Calculated properties

| Crystal | Symmetry | Case | Method | Remark | Result |
|---|---|---|---|---|---|
| Ru2BC3 | Fmm2 | - | DFT-PBEsol | - | bulk modulus 289 GPa |
| Sc3CAs | Cmcm | neutral C vacancy, 30-atom cell, from the pure elements | DFT-PBEsol | - | formation energy 1.42 eV |
| Ag7Cu2 | C2/m | neutral Cu-on-Ag antisite defect (CuAg) (site 2 of 4), Cu-rich limit, 27-atom supercell | DFT-HSE06 | doubtful: it includes the strain energy of another functional's geometry | formation energy 0.15 eV |
| W2Ni5Pt | C2 | middle dopant–dopant configuration | DFT-r2SCAN | - | shortest distance between the two Pt atoms 3.017 Å |
| LaO2 | Immm | (100) surface, 11.1 Å film | BLYP | - | calculated band gap 1.73 eV |
| Al3BAs4 | Cm | - | DFT-PBEsol | - | calculated band gap 0.72 eV |
| Ti2TaNbO8 | Immm | (010) surface, 9.9 Å film | DFT-r2SCAN | - | mean distance to the nearest neighbour 1.920 Å; distance between the film's outermost nuclei 9.055 Å; shortest distance between two atoms 1.827 Å |
| Nb3Rh7 | C2/m | - | DFT-PBEsol | - | formation energy -0.51 eV/atom |
| Cu2ZnSnS4 | I-4 | Zn-site Rh (RhZn), 1-in-4 replacement | DFT-r2SCAN | doubtful | substitution energy 2.25 eV |
| Ba2Ir3O9 | I23 | - | AM05 | - | density of states within about 0.4 eV of the Fermi level 0.549 states/eV per atom |
| RhAsTe | - | (001) slab, ~12 Å thick | HLE17 | doubtful: the gap is so narrow that the bands may be crossed or inverted | calculated smallest direct gap 0.212 eV |
| Ta2SnO6 | C2/m | - | r2SCAN+rVV10 | - | calculated smallest direct gap 3.112 eV |
| Ge3N4 | P31c | Ge-site Li (LiGe) (site 1 of 2), 1-in-12 replacement | DFT-r2SCAN | - | calculated widest gap near the Fermi level 1.806 eV; calculated gap between filled and empty levels 0.000 eV |
| NbMo4(101) surface | I4/m | slab thickness = 8.6 Å | DFT-r2SCAN | - | mean distance to the nearest neighbour 2.598 Å; distance between the film's outermost nuclei 7.658 Å; shortest distance between two atoms 2.543 Å |
| RuPtAl4(11-20) surface | R-3m | slab thickness = 4.1 Å | DFT-r2SCAN | - | mean distance to the nearest neighbour 2.438 Å; distance between the film's outermost nuclei 2.124 Å; shortest distance between two atoms 2.411 Å |
| Al5N4As | Cm | Al-site In (InAl) (next to 4 N), 1-in-15 replacement | DFT-PBEsol | - | density of states within about 0.4 eV of the Fermi level 0.094 states/eV per atom |
| ordered Hf0.5Ti3.5AlN3 | P3m1 | N-site B (BN) (site 1 of 6), B doping level: 16.7% | r2SCAN+rVV10 | - | calculated gap between filled and empty levels 0.000 eV |
| LaY4Al2 | R-3m | - | v2-sregTM | - | density of states within about 0.2 eV of the Fermi level 0.875 states/eV per atom |
| Mg2Pb3S3Se2 | R3m | - | HISS+SOC | - | electron effective mass 0.34 m_e |
| ordered Sn0.75Ge0.25S0.25Se1.75 | P3m1 | neutral S-on-Sn antisite defect (SSn) (site 3 of 3), supercell of 48 atoms | HSE06+D3(BJ) | - | calculated widest gap near the Fermi level 0.797 eV; calculated gap between filled and empty levels 0.797 eV |
| PdPtNi4B2 | Amm2 | - | r2SCAN+rVV10 | - | density of states within about 0.4 eV of the Fermi level 0.708 states/eV per atom |
| CaYNi2As2 | P-3m1 | - | HSE12s | - | density of states within about 0.4 eV of the Fermi level 0.237 states/eV per atom |
| ZrSi3S8 | P-3m1 | - | DFT (LDA) | doubtful: it includes the strain energy of another functional's geometry | energy of mixing from SiS2 and ZrS2 in the P-3m1 structure 118.1 meV/atom |
| CsRbHgTe | F-43m | neutral Cs-on-Rb antisite defect (CsRb), 32-atom simulation cell, with respect to the elemental phases | DFT-r2SCAN | - | formation energy -0.08 eV |